First-principles data

r2SCAN+rVV10 run on β-Si3N4(0001) surface with OH and NH densities of 6.0 and 6.0 nm⁻², respectively, reaction OH* + aniline → NHPh* + H2O, 1.50 nm² of surface per supercell (remark: the slab has a lower form) finished: length of the new Si-N bond in the product = 1.76 Å
r2SCAN+rVV10 run on amorphous SiO2 with 4.1 OH per nm², reaction OH* + imidazole → N2C3H3* + H2O, 1.45 nm² cell (remark: one patch of a glass that a learned potential made; the reference surface relaxed to a lower form; the slab has a lower form) finished: length of the new Si-N bond in the product = 1.73 Å, length of the new H-O bond in the product = 0.98 Å